| Crystal | Symmetry | Case | lab value | Method | Remark | Result |
|---|---|---|---|---|---|---|
| TiVO4 | C2/m, #12 | - | - | CHGNet 0.3.0 (machine-learned potential) | - | lowest optical phonon at the zone centre (negative if imaginary) 85.15 cm⁻¹ |
| ordered Mg1.5Hg0.5Ag | P4/mmm, #123 | - | - | GGA-PBEsol | - | lowest optical phonon at the zone centre (negative if imaginary) 57.67 cm⁻¹; reflectance at 589 nm 86.95 %; refractive index at 589 nm 0.956; refractive index at 193 nm 0.530; extinction coefficient at 193 nm 1.333 |
| Pb3Ge12Si | R3m, #160 | - | - | PET-MAD-S 1.6 (machine-learned potential) | - | lowest optical phonon at the zone centre (negative if imaginary) 21.03 cm⁻¹ |
| Fe7Sn7F34 | C2/m, #12 | - | - | GGA-PBEsol | not the ground state | lowest optical phonon at the zone centre (negative if imaginary) -63.43 cm⁻¹ |
| CuCo2Al3 | I4/mmm, #139 | - | - | HSE06 hybrid DFT | - | lowest optical phonon at the zone centre (negative if imaginary) 142.5 cm⁻¹ |
| Hf3Ti3CoSb2 | P-62m, #189 | - | - | HSE06 hybrid DFT | - | lowest optical phonon at the zone centre (negative if imaginary) 95.82 cm⁻¹ |
| InScCl6 | C2, #5 | - | - | rev-vdW-DF2 | - | lowest optical phonon at the zone centre (negative if imaginary) 73.05 cm⁻¹ |
| InGa6As5Bi2 | Imm2, #44 | - | - | PET-MAD-S 1.6 (machine-learned potential) | - | lowest optical phonon at the zone centre (negative if imaginary) 30.39 cm⁻¹ |
| Al4P3Bi | I-42m, #121 | - | - | SOGGA11 | - | lowest optical phonon at the zone centre (negative if imaginary) 70.26 cm⁻¹ |
| Ga5NP4 | Imm2, #44 | - | - | PET-OMat-S (machine-learned potential) | - | lowest optical phonon at the zone centre (negative if imaginary) 80.67 cm⁻¹ |
| RbNa2AgO2 | I4/mmm, #139 | - | - | MACE-MPA-0 (machine-learned potential) | - | lowest optical phonon at the zone centre (negative if imaginary) 62.05 cm⁻¹ |
| Co5Pt4 | I4/mmm, #139 | - | - | PET-OMat-S (machine-learned potential) | - | lowest optical phonon at the zone centre (negative if imaginary) 82.59 cm⁻¹ |
| BaPd2O3 | Cmmm, #65 | - | - | PET-OMat-S (machine-learned potential) | - | lowest optical phonon at the zone centre (negative if imaginary) -173.5 cm⁻¹ |
| Cu2HgSiS3Se | Cm, #8 | - | - | r2SCAN meta-GGA | - | lowest optical phonon at the zone centre (negative if imaginary) 38.49 cm⁻¹ |
| C12H12S4 | P2_1/c, #14 | pressure: 0.5 GPa | - | rVV10 | - | lowest optical phonon at the zone centre (negative if imaginary) 19.09 cm⁻¹ |
| Mg4LaIn3 | P4/mmm | - | - | HISS | - | lowest optical phonon at the zone centre (negative if imaginary) 56.36 cm⁻¹ |
| MnRhNiAl | Pmmm, #47 | - | - | r2SCAN meta-GGA | - | lowest optical phonon at the zone centre (negative if imaginary) 147.8 cm⁻¹ |
| Hf5ZrRh4 | P4/mmm | - | - | PET-OMat-S (machine-learned potential) | - | lowest optical phonon at the zone centre (negative if imaginary) 38.96 cm⁻¹ |
| Mn3CoAl4 | P4/mmm | - | - | MACE-MPA-0 (machine-learned potential) | - | lowest optical phonon at the zone centre (negative if imaginary) 108.9 cm⁻¹ |
| VAu | P4/mmm, #123 | - | - | DFT-LDA | not the ground state; doubtful | lowest optical phonon at the zone centre (negative if imaginary) 162.0 cm⁻¹ |
| C10H10Fe | P2_1/c, #14 | pressure: 4 GPa | - | r2SCAN+D3(BJ) | - | lowest optical phonon at the zone centre (negative if imaginary) 69.78 cm⁻¹ |
| PtPd15 | P-6m2, #187 | - | - | SevenNet-l3i5 (machine-learned potential) | - | lowest optical phonon at the zone centre (negative if imaginary) 58.19 cm⁻¹ |
| Np | P4/nmm | +3.6% biaxial strain in the (001) plane | - | r2SCAN meta-GGA | - | lowest optical phonon at the zone centre (negative if imaginary) 50.67 cm⁻¹ |
| Ru5Ni2Si2Ge2 | P3m1, #156 | - | - | PET-OMat-S (machine-learned potential) | - | lowest optical phonon at the zone centre (negative if imaginary) 64.17 cm⁻¹ |
| NaInAs | C2/m, #12 | - | - | GGA-PBEsol | - | lowest optical phonon at the zone centre (negative if imaginary) 61.81 cm⁻¹ |
| Nb3W2 | I4/mmm, #139 | - | - | PET-MAD-S 1.6 (machine-learned potential) | - | lowest optical phonon at the zone centre (negative if imaginary) 79.63 cm⁻¹ |
| Sr2CN2F2 | P-3m1, #164 | - | - | GGA-PBEsol | - | lowest optical phonon at the zone centre (negative if imaginary) 70.80 cm⁻¹ |
| Cr2Ir | C2/m, #12 | - | - | PET-OMat-S (machine-learned potential) | - | lowest optical phonon at the zone centre (negative if imaginary) 99.05 cm⁻¹ |
| Sc5PdSn4 | P4/mmm, #123 | - | - | PET-OMAD-S (machine-learned potential) | - | lowest optical phonon at the zone centre (negative if imaginary) 37.79 cm⁻¹ |
| MoGeO4 | P-42_1m, #113 | - | - | MACE-MPA-0 (machine-learned potential) | - | lowest optical phonon at the zone centre (negative if imaginary) 134.0 cm⁻¹ |
| ordered HgSe0.125Te0.875 | Fmm2, #42 | - | - | MACE-MPA-0 (machine-learned potential) | - | lowest optical phonon at the zone centre (negative if imaginary) 23.12 cm⁻¹ |
| lanthanum pyrosilicate (La2Si2O7) | P2_1, #4 | - | La2Si2O7 (phase not stated): refractive index 1.762 (at 589 nm, greatest principal value) | GGA-PBEsol | - | lowest optical phonon at the zone centre (negative if imaginary) 42.09 cm⁻¹; mean electronic relative permittivity 4.353; long-wavelength refractive index (mean over directions) 2.086 |